Simulation summary

Calculations on monoclinic Li4Pd5O12 [C2/c] with PBE0 yield a computed minimum direct energy gap of 3.37 eV and a D_calc of 5.58 g/cc.